Simulation summary

We ran DFT-PBE on LiPrOSe in No. 129 (remark: 4f moments left out) and found that its net magnetization is 0.00 μB/atom. When AcNbO4 in Cmc21 is calculated with DFT (r2SCAN), the net magnetization is 0.00 μB/atom. We ran r2SCAN+rVV10 on carbon nitride in No. 1 and found that its net magnetization is 0.00 μB/atom. When the Sc-Zr-Pt-In compound ScZrPt2In in No. 136 is calculated with DFT (r2SCAN), the net magnetization is 0.00 μB/atom.